According to r2SCAN+U, YCrO$_3$ (Pnma) (remark: without scattering by spins) has a lattice thermal conductivity along a at 300 K by the Boltzmann equation in r2SCAN+U of 9.61 W/(m K), a lattice thermal conductivity along b at 300 K by the Boltzmann equation in r2SCAN+U of 9.52 W/(m K), a lattice thermal conductivity along c at 300 K by the Boltzmann equation in r2SCAN+U of 9.69 W/(m K), a lattice thermal conductivity in its best direction at 300 K by the Boltzmann equation in r2SCAN+U of 9.69 W/(m K) and a mean lattice thermal conductivity with one isotope of each element at 300 K by the Boltzmann equation in r2SCAN+U of 9.64 W/(m K).
At the r2SCAN+U level, LaCrPO$_6$ (Cc) (remark: without scattering by spins) shows a lattice thermal conductivity along a at 300 K by the Boltzmann equation in r2SCAN+U of 4.71 W/(m K), a lattice thermal conductivity along b at 300 K by the Boltzmann equation in r2SCAN+U of 4.21 W/(m K), a lattice thermal conductivity along c at 300 K by the Boltzmann equation in r2SCAN+U of 2.91 W/(m K), a lattice thermal conductivity in its best direction at 300 K by the Boltzmann equation in r2SCAN+U of 4.72 W/(m K) and a mean lattice thermal conductivity with one isotope of each element at 300 K by the Boltzmann equation in r2SCAN+U of 3.95 W/(m K).
At the r2SCAN+U level, Cu$_2$ScO$_4$ (C2/c) (remark: without scattering by spins) shows a lattice thermal conductivity along a at 300 K by the Boltzmann equation in r2SCAN+U of 15.08 W/(m K), a lattice thermal conductivity along b at 300 K by the Boltzmann equation in r2SCAN+U of 11.42 W/(m K), a lattice thermal conductivity along c at 300 K by the Boltzmann equation in r2SCAN+U of 15.48 W/(m K), a lattice thermal conductivity in its best direction at 300 K by the Boltzmann equation in r2SCAN+U of 15.82 W/(m K) and a mean lattice thermal conductivity with one isotope of each element at 300 K by the Boltzmann equation in r2SCAN+U of 13.42 W/(m K).
According to r2SCAN+U, MnO6Ti2Zn (R3) (remark: without scattering by spins) has a lattice thermal conductivity along a at 300 K by the Boltzmann equation in r2SCAN+U of 6.32 W/(m K), a lattice thermal conductivity along b at 300 K by the Boltzmann equation in r2SCAN+U of 6.32 W/(m K), a lattice thermal conductivity along c at 300 K by the Boltzmann equation in r2SCAN+U of 5.16 W/(m K), a lattice thermal conductivity in its best direction at 300 K by the Boltzmann equation in r2SCAN+U of 6.32 W/(m K) and a mean lattice thermal conductivity with one isotope of each element at 300 K by the Boltzmann equation in r2SCAN+U of 5.97 W/(m K).
According to r2SCAN+U, ScCrAsO$_6$ (Cc) (remark: without scattering by spins) has a lattice thermal conductivity along a at 300 K by the Boltzmann equation in r2SCAN+U of 12.36 W/(m K), a lattice thermal conductivity along b at 300 K by the Boltzmann equation in r2SCAN+U of 11.89 W/(m K), a lattice thermal conductivity along c at 300 K by the Boltzmann equation in r2SCAN+U of 7.98 W/(m K), a lattice thermal conductivity in its best direction at 300 K by the Boltzmann equation in r2SCAN+U of 12.38 W/(m K) and a mean lattice thermal conductivity with one isotope of each element at 300 K by the Boltzmann equation in r2SCAN+U of 10.76 W/(m K).
According to r2SCAN+U, Li$_5$Ni$_2$O$_2$F$_5$ (I4/mmm) (remark: without scattering by spins) has a lattice thermal conductivity along a at 300 K by the Boltzmann equation in r2SCAN+U of 8.03 W/(m K), a lattice thermal conductivity along b at 300 K by the Boltzmann equation in r2SCAN+U of 8.03 W/(m K), a lattice thermal conductivity along c at 300 K by the Boltzmann equation in r2SCAN+U of 6.02 W/(m K), a lattice thermal conductivity in its best direction at 300 K by the Boltzmann equation in r2SCAN+U of 8.03 W/(m K) and a mean lattice thermal conductivity with one isotope of each element at 300 K by the Boltzmann equation in r2SCAN+U of 7.45 W/(m K).
At the r2SCAN+U level, NiTeO$_4$ (P2$_1$/c) (remark: without scattering by spins) shows a lattice thermal conductivity along a at 300 K by the Boltzmann equation in r2SCAN+U of 15.82 W/(m K), a lattice thermal conductivity along b at 300 K by the Boltzmann equation in r2SCAN+U of 16.87 W/(m K), a lattice thermal conductivity along c at 300 K by the Boltzmann equation in r2SCAN+U of 24.28 W/(m K), a lattice thermal conductivity in its best direction at 300 K by the Boltzmann equation in r2SCAN+U of 25.86 W/(m K) and a mean lattice thermal conductivity with one isotope of each element at 300 K by the Boltzmann equation in r2SCAN+U of 20.03 W/(m K).
At the r2SCAN+U level, Cr$_2$SnSeO$_8$ (Cmmm) (remark: without scattering by spins) shows a lattice thermal conductivity along a at 300 K by the Boltzmann equation in r2SCAN+U of 27.78 W/(m K), a lattice thermal conductivity along b at 300 K by the Boltzmann equation in r2SCAN+U of 18.38 W/(m K), a lattice thermal conductivity along c at 300 K by the Boltzmann equation in r2SCAN+U of 37.15 W/(m K), a lattice thermal conductivity in its best direction at 300 K by the Boltzmann equation in r2SCAN+U of 37.15 W/(m K) and a mean lattice thermal conductivity with one isotope of each element at 300 K by the Boltzmann equation in r2SCAN+U of 28.66 W/(m K).
At the r2SCAN+U level, crednerite CuMnO$_2$ (remark: without scattering by spins) shows a lattice thermal conductivity along a at 300 K by the Boltzmann equation in r2SCAN+U of 10.45 W/(m K), a lattice thermal conductivity along b at 300 K by the Boltzmann equation in r2SCAN+U of 28.74 W/(m K), a lattice thermal conductivity along c at 300 K by the Boltzmann equation in r2SCAN+U of 29.73 W/(m K), a lattice thermal conductivity in its best direction at 300 K by the Boltzmann equation in r2SCAN+U of 30.42 W/(m K) and a mean lattice thermal conductivity with one isotope of each element at 300 K by the Boltzmann equation in r2SCAN+U of 23.39 W/(m K).
At the r2SCAN+U level, CuTaO$_3$ (C2/m) shows a lattice thermal conductivity along a at 300 K by the Boltzmann equation in r2SCAN+U of 3.50 W/(m K), a lattice thermal conductivity along b at 300 K by the Boltzmann equation in r2SCAN+U of 2.38 W/(m K), a lattice thermal conductivity along c at 300 K by the Boltzmann equation in r2SCAN+U of 3.45 W/(m K), a lattice thermal conductivity in its best direction at 300 K by the Boltzmann equation in r2SCAN+U of 5.10 W/(m K), a free path beyond which half of the heat is carried at 300 K by the Boltzmann equation in r2SCAN+U of 45.6 nm and a mean lattice thermal conductivity with one isotope of each element at 300 K by the Boltzmann equation in r2SCAN+U of 3.10 W/(m K).
According to r2SCAN+U, CuGa$_5$O$_8$ (F$\bar{4}$3m) (remark: without scattering by electrons) has a lattice thermal conductivity along a at 300 K by the Boltzmann equation in r2SCAN+U of 6.15 W/(m K), a lattice thermal conductivity along b at 300 K by the Boltzmann equation in r2SCAN+U of 6.15 W/(m K), a lattice thermal conductivity along c at 300 K by the Boltzmann equation in r2SCAN+U of 6.15 W/(m K), a lattice thermal conductivity in its best direction at 300 K by the Boltzmann equation in r2SCAN+U of 6.15 W/(m K) and a mean lattice thermal conductivity with one isotope of each element at 300 K by the Boltzmann equation in r2SCAN+U of 6.18 W/(m K).
According to r2SCAN+U, NaV(HAsO$_4$)(AsO$_4$) (Pc) (remark: without scattering by spins) has a lattice thermal conductivity along a at 300 K by the Boltzmann equation in r2SCAN+U of 3.05 W/(m K), a lattice thermal conductivity along b at 300 K by the Boltzmann equation in r2SCAN+U of 2.14 W/(m K), a lattice thermal conductivity along c at 300 K by the Boltzmann equation in r2SCAN+U of 2.08 W/(m K), a lattice thermal conductivity in its best direction at 300 K by the Boltzmann equation in r2SCAN+U of 3.08 W/(m K) and a mean lattice thermal conductivity with one isotope of each element at 300 K by the Boltzmann equation in r2SCAN+U of 2.30 W/(m K).
According to r2SCAN+U, olivine Mg$_2$SiO$_4$ has a lattice thermal conductivity along a at 300 K by the Boltzmann equation in r2SCAN+U of 6.55 W/(m K), a lattice thermal conductivity along b at 300 K by the Boltzmann equation in r2SCAN+U of 12.07 W/(m K), a lattice thermal conductivity along c at 300 K by the Boltzmann equation in r2SCAN+U of 13.97 W/(m K), a lattice thermal conductivity in its best direction at 300 K by the Boltzmann equation in r2SCAN+U of 13.97 W/(m K), a free path beyond which half of the heat is carried at 300 K by the Boltzmann equation in r2SCAN+U of 29.8 nm and a mean lattice thermal conductivity with one isotope of each element at 300 K by the Boltzmann equation in r2SCAN+U of 11.07 W/(m K). Experimentally, Mg2SiO4 (Pnma) has a thermal conductivity of 3.3 W/(m K) (forsterite, ceramic) and a thermal conductivity of 3.46 W/(m K) (forsterite, ceramic).
According to r2SCAN+U, ZrVO$_3$ (R3c) (remark: without scattering by spins) has a lattice thermal conductivity along a at 300 K by the Boltzmann equation in r2SCAN+U of 14.76 W/(m K), a lattice thermal conductivity along b at 300 K by the Boltzmann equation in r2SCAN+U of 14.76 W/(m K), a lattice thermal conductivity along c at 300 K by the Boltzmann equation in r2SCAN+U of 19.69 W/(m K), a lattice thermal conductivity in its best direction at 300 K by the Boltzmann equation in r2SCAN+U of 19.69 W/(m K) and a mean lattice thermal conductivity with one isotope of each element at 300 K by the Boltzmann equation in r2SCAN+U of 16.60 W/(m K).
According to r2SCAN+U, Sr2Co(SeO3)3 (P-1) (remark: without scattering by spins) has a lattice thermal conductivity along a at 300 K by the Boltzmann equation in r2SCAN+U of 1.24 W/(m K), a lattice thermal conductivity along b at 300 K by the Boltzmann equation in r2SCAN+U of 1.21 W/(m K), a lattice thermal conductivity along c at 300 K by the Boltzmann equation in r2SCAN+U of 1.50 W/(m K), a lattice thermal conductivity in its best direction at 300 K by the Boltzmann equation in r2SCAN+U of 1.50 W/(m K) and a mean lattice thermal conductivity with one isotope of each element at 300 K by the Boltzmann equation in r2SCAN+U of 1.31 W/(m K).
According to r2SCAN+U, cochromite (CoCr$_2$O$_4$) (remark: without scattering by spins) has a lattice thermal conductivity along a at 300 K by the Boltzmann equation in r2SCAN+U of 54.06 W/(m K), a lattice thermal conductivity along b at 300 K by the Boltzmann equation in r2SCAN+U of 54.06 W/(m K), a lattice thermal conductivity along c at 300 K by the Boltzmann equation in r2SCAN+U of 54.06 W/(m K), a lattice thermal conductivity in its best direction at 300 K by the Boltzmann equation in r2SCAN+U of 54.06 W/(m K) and a mean lattice thermal conductivity with one isotope of each element at 300 K by the Boltzmann equation in r2SCAN+U of 54.49 W/(m K).